When [Rh(NH₃)(H₂O)₅]³⁺ dissolved in water (octahedral, singlet) is calculated with B3LYP-D4/C-PCM with 12 explicit outer waters, the average Rh–NH3 bond length is 2.033 Å, the ⟨r(Rh–OH2)⟩ is 2.059 Å, the no. of H-bonds donated to outer H₂O is 10 and the number of H-bonds accepted by the solute from the outer waters is 1.